{"formula": "CaSnSe2", "sg": "P4/mmm", "xc": "GGA-PBEsol", "remark": "doubtful", "E_mix (ref. SnSe and CaSe, both Fm-3m) [meV per atom]": -4.371}